Compound, Space group, Theory, States at the Fermi level per eV per atom of its element (La 5d), States at the Fermi level per eV per atom of its element (La 4f), States at the Fermi level per eV per atom of its element (Cd 4d), States at the Fermi level per eV per atom of its element (Tl 6s), States at the Fermi level per eV per atom of its element (Tl 6p), States at the Fermi level per eV per atom of its element (In 5s)
Cd2 In1 La4 Tl1, R-3m, r²SCAN, 0.76, 0.068, 0.006, 0.031, 0.14, 0.035